Computed values

Calculations on the gas-phase dissociative ionization e⁻ + IrHF2 → IrF2 + H⁺ + 2 e⁻ with r2SCAN-D4//ωB97X-D3(BJ) (remark: not checked against measurements) yield a 0 K thermochemical limit for the reaction of 16.76 eV.
Calculations on dissociative ionization of gaseous SnH$_2$I$_2$ into SnH$_2$I + I⁺ + 2 e⁻ by electron impact with ωB97M-V//ωB97X-D3(BJ) (remark: not checked against measurements) yield a 0 K thermochemical limit for the reaction of 12.89 eV.
Calculations on e + GeH$_2$F$_2$ → H + GeHF$_2$+ + 2e (dissociative ionization, gas phase) with PBE0-D3(BJ)//ωB97X-D3(BJ) (remark: not checked against measurements) yield a 0 K thermochemical limit for the reaction of 12.42 eV.
With B2GP-PLYP-D3(BJ)//ωB97X-D3(BJ), we obtain for SiCl$_2$(OCH$_2$CF$_3$)⁻ formation by electron attachment to gas-phase SiCl$_3$(OCH$_2$CF$_3$) with loss of a neutral chlorine atom (remark: not checked against measurements) a 0 K thermochemical limit for the reaction of 1.82 eV.
With r2SCAN-D4//ωB97X-D3(BJ), we obtain for the gas-phase dissociative electron attachment e⁻ + MoO2Cl(NEtMe) → MoO2(NEtMe) + Cl⁻ (remark: not checked against measurements) a 0 K thermochemical limit for the reaction of 0.89 eV.
With PBE0-D3(BJ)//ωB97X-D3(BJ), we obtain for FeCl$_2$⁻ formation by electron attachment to gas-phase FeCl$_3$ with loss of a neutral chlorine atom (remark: not checked against measurements) a 0 K thermochemical limit for the reaction of 0.48 eV.
Calculations on the gas-phase dissociative ionization e⁻ + NiS → Ni⁺ + S + 2 e⁻ with ωB97M-V//ωB97X-D3(BJ) (remark: not checked against measurements) yield a 0 K thermochemical limit for the reaction of 10.83 eV.
Calculations on the gas-phase ion-pair formation e⁻ + SiH3CH2SiH2Me → CH3SiH2CH2SiH2⁺ (rearranged) + H⁻ + e⁻ (parent molecule: 1,3-disilabutane) with r2SCAN-D4//ωB97X-D3(BJ) (remark: not checked against measurements) yield a 0 K thermochemical limit for the reaction of 9.36 eV.